Computed values

harmonic transition-state theory on rev-vdW-DF2 run on surface reaction Si(CH3)3(OC(CH3)(CHC(CH3)(O)))(ads) → Si(CH3)2(OC(CH3)(CHC(CH3)(O)))(ads) + CH3(ads) on Mo(110) (remark: this method missed its lab check on barriers; it probably has a faster way to split; only an estimate, as no saddle converged) finished: decadic logarithm of the forward rate coefficient in s⁻¹ at 200 °C = 8.9, decadic logarithm of the forward rate coefficient in s⁻¹ at 300 °C = 9.4, decadic logarithm of the forward rate coefficient in s⁻¹ at 400 °C = 9.8, base-10 logarithm of the per-site reverse rate constant in s⁻¹ at 300 °C and unit coverages = 2.9, log10 γ at 300 °C, γ = reaction probability per gas-surface collision = 0.0